1. Ir [Fm-3m, cubic], free-standing (111) nanofilm (thickness 0.67 nm), 3-atomic-layer-thick film: r2SCAN (remark: this method missed its lab check on elements' work functions) workfunction ϕ 5.41 eV
2. adsorbed NH3 on the (10-15) surface of ruthenium, simulation cell of 1.35 nm² in the surface plane: rev-vdW-DF2 (remark: at best metastable in rev-vdW-DF2; the program warned about an electronic state) Φ(θ = 8.9 nm⁻²) 2.32 eV, layer-averaged Bader charge of the adsorbates at a surface density of 8.9 nm⁻² -0.05 e
3. adsorbed NH3 on the (111) surface of copper, simulation cell of 0.9 nm² in the surface plane: rev-vdW-DF2 Φ(θ = 1.1 nm⁻²) 4.05 eV, layer-averaged Bader charge of the adsorbates at a surface density of 1.1 nm⁻² 0.11 e, Φ(θ = 2.2 nm⁻²) 3.35 eV, layer-averaged Bader charge of the adsorbates at a surface density of 2.2 nm⁻² 0.07 e, Φ(θ = 3.3 nm⁻²) 2.92 eV, layer-averaged Bader charge of the adsorbates at a surface density of 3.3 nm⁻² 0.04 e
4. adsorbed AlF on the (111) surface of molybdenum, simulation cell of 1.2 nm² in the surface plane: rev-vdW-DF2 Φ(θ = 0.8 nm⁻²) 4.44 eV, layer-averaged Bader charge of the adsorbates at a surface density of 0.8 nm⁻² 0.06 e, Φ(θ = 3.3 nm⁻²) 4.85 eV, layer-averaged Bader charge of the adsorbates at a surface density of 3.3 nm⁻² 0.13 e, Φ(θ = 5.8 nm⁻²) 5.32 eV, layer-averaged Bader charge of the adsorbates at a surface density of 5.8 nm⁻² 0.32 e
5. adlayer of cod on Al-terminated θ-CuAl2(001), 1.83 nm² cell, cod: 1,5-cyclooctadiene: rev-vdW-DF2 (remark: the surface itself rearranges; a forced packing, past saturation) Φ(θ = 3.8 nm⁻²) 4.23 eV, layer-averaged Bader charge of the adsorbates at a surface density of 3.8 nm⁻² -1.27 e
6. O adatom layer on NiAl(110) terminated by both Al and Ni atoms, simulation cell of 0.94 nm² in the surface plane: rev-vdW-DF2 (remark: the surface itself rearranges; at best metastable in rev-vdW-DF2; may be far too high, as forms that rebuild the surface were set aside) Φ(θ = 14.9 nm⁻²) 5.06 eV, layer-averaged Bader charge of the adsorbates at a surface density of 14.9 nm⁻² -1.55 e
7. clean Al(111) surface after uptake of 14.5 O atoms/nm², lateral cell area of 0.83 nm²: rev-vdW-DF2//r2SCAN+rVV10 (remark: r2SCAN+rVV10 missed its lab check on level shifts) electronic work function 5.09 eV, change in work function from the unmodified surface 0.85 eV
8. adlayer of hydrogen atoms on the Si/Ti-terminated (131) facet of TiSi2 in the C54 structure (unit cell with a < b < c), simulation cell of 1.11 nm² in the surface plane: rev-vdW-DF2 Φ(θ = 8.1 nm⁻²) 4.36 eV, layer-averaged Bader charge of the adsorbates at a surface density of 8.1 nm⁻² -0.60 e, Φ(θ = 10.9 nm⁻²) 4.37 eV, layer-averaged Bader charge of the adsorbates at a surface density of 10.9 nm⁻² -0.59 e, Φ(θ = 13.6 nm⁻²) 4.50 eV, layer-averaged Bader charge of the adsorbates at a surface density of 13.6 nm⁻² -0.58 e